Computed values

SnSiGe2O8 (space group No. 2); GGA-PBE; formation energy -1.81 eV/atom
GeSi3O8 (space group R3m); SevenNet-0 (machine-learned potential); formation energy -2.50 eV/atom
ZrTaCSi (space group No. 160); SevenNet-l3i5 (machine-learned potential); formation energy -0.71 eV/atom
HfRuSi (space group No. 189); revTPSS (remark: doubtful: it includes the strain energy of another functional's geometry); formation energy -1.00 eV/atom
B2NAs (space group No. 187); SCAN (remark: doubtful: it includes the strain energy of another functional's geometry); formation energy 0.63 eV/atom
SnV4Ge5 (space group No. 82); AM05; formation energy 0.19 eV/atom
Sc2InAl3Mg3O12 (space group No. 8); GGA-PBEsol; formation energy -2.96 eV/atom
LuScInN3 (space group No. 44); PET-MAD-S 1.6+D3(BJ) (machine-learned potential); formation energy -1.50 eV/atom
Li2VSe2 (space group No. 115); GGA-PBEsol; formation energy -0.76 eV/atom
La3Au4 (space group No. 148); GGA-PBEsol; formation energy -0.80 eV/atom
Cs3Na3O2Br2 (space group No. 69); SevenNet-0+D3(BJ) (machine-learned potential); formation energy -1.45 eV/atom
Cd3ZnS3Se (space group No. 44); GGA-PBEsol; formation energy -0.65 eV/atom